DFT results

Task: estimate the transition-state theory on HSE06-D3(BJ)//r2SCAN+rVV10 result for the reaction HfCl4 → HfCl3* + Cl* at a full inhibitor layer of methanethiol (bound by MeSH + OH* → CH3S* + H2O; 3.3 per nm²) on amorphous HfO2 surface with an OH density of 6.7 nm⁻² (1.19 nm² cell, gas at 10 Pa) (remark: not checked against measurements; from a constrained structure, not a true saddle; one patch of a glass that a learned potential made; the constraint may raise the top; the product can fall back, so it assumes a further step that takes 1 s; with estimated vibrations).
Answer: log10 of the net turnover frequency in s⁻¹ at 150 °C, neglecting competing reactions -0.3, log10 of the net turnover frequency in s⁻¹ at 250 °C, neglecting competing reactions -0.2 and log10 of the net turnover frequency in s⁻¹ at 350 °C, neglecting competing reactions -0.3

Task: estimate the rev-vdW-DF2//r2SCAN+rVV10 result for the reaction [C7H6O]* + Ru(tmm)(CO)3 → [C7H6O]Ru(tmm)(CO)2* + CO (Ru(tmm)(CO)3 = tricarbonyl(trimethylenemethane)ruthenium) at a full inhibitor layer of benzaldehyde (bound by benzaldehyde → benzaldehyde*; 2.2 per nm²) on TiN(100) (clean surface) (1.78 nm² cell) (remark: not checked against measurements; its electronic state is in doubt; other bonds change too).
Answer: E(adsorbed products) − E(separated reactants) 0.84 eV and net reaction energy with reactants and products at infinite separation 0.96 eV

Task: estimate the r2SCAN+rVV10 result for the reaction Hf(MeCp)2Me2 → Hf(MeCp)Me2* + MeCp* (Hf(MeCp)2Me2 = dimethylbis(methylcyclopentadienyl)hafnium) at a full inhibitor layer of aniline (bound by aniline → C6H6N* + ½ H2; 1.9 per nm²) on clean (0001) facet of Ru (1.57 nm² cell) (remark: not checked against measurements; other bonds change too).
Answer: E(adsorbed products) − E(separated reactants) -0.28 eV

Task: estimate the transition-state theory on r2SCAN+rVV10 result for the reaction MoCl5 → MoCl4* + Cl* at a full inhibitor layer of acetone (bound by acetone → C3H5O* + ½ H2; 4.7 per nm²), less one molecule per cell, on clean (110) facet of W (1.48 nm² cell, gas at 10 Pa) (remark: not checked against measurements; the inhibitors move aside, over an unknown barrier; the product can fall back, so it assumes a further step that takes 1 s; with estimated vibrations).
Answer: log10 of the net turnover frequency in s⁻¹ at 250 °C, neglecting competing reactions -3.4, log10 of the net turnover frequency in s⁻¹ at 400 °C, neglecting competing reactions -2.4 and log10 of the net turnover frequency in s⁻¹ at 550 °C, neglecting competing reactions -1.8

Task: estimate the optB88-vdW//r2SCAN+rVV10 result for the reaction Ru(EtCp)2 → C14H17Ru* + H* (by C-H scission; Ru(EtCp)2 = bis(ethylcyclopentadienyl)ruthenium) at a full inhibitor layer of p-toluidine (bound by toluidine → C7H8N* + ½ H2; 4.0 per nm²) on clean (111) facet of Cu (1.48 nm² cell) (remark: not checked against measurements).
Answer: ETS − E(separated reactants) 1.87 eV, activation energy Ea referenced to the adsorbed state 2.69 eV, increase in TS energy caused by the inhibitor, relative to the uninhibited surface, each at its best site 1.70 eV and E(adsorbed products) − E(separated reactants) 1.29 eV

Q: What does transition-state theory on HSE06-D3(BJ)//r2SCAN+rVV10 give for the reaction O-H* + CoCp(CO)2 → O-Co(CO)2* + CpH (CoCp(CO)2 = dicarbonyl(cyclopentadienyl)cobalt) at a full inhibitor layer of bis(dimethylamino)dimethylsilane (bound by SiMe2(NMe2)2 + H* → SiC4H12N* + C2H7N; 2.1 per nm²), less one molecule per cell, on amorphous SiO2 surface with an OH density of 4.1 nm⁻² (1.45 nm² cell, gas at 10 Pa) (remark: not checked against measurements; one patch of a glass that a learned potential made; the reference layer relaxed to a lower form; the slab has a lower form; with estimated vibrations)?
A: The lg(k/s⁻¹) for the reaction starting from the adsorbed state, 250 °C is -8.1.

Task: estimate the rev-vdW-DF2//r2SCAN+rVV10 result for the reaction O-H* + MoF6 → O-MoF5* + HF at a full inhibitor layer of ethanol (bound by EtOH + OH* → C2H5O* + H2O; 5.4 per nm²) on amorphous Al2O3 with 7.2 OH per nm² (1.11 nm² cell) (remark: not checked against measurements; from a constrained structure, not a true saddle; one patch of a glass that a learned potential made; the slab has a lower form).
Answer: increase in TS energy caused by the inhibitor, relative to the uninhibited surface, each at its best site 0.63 eV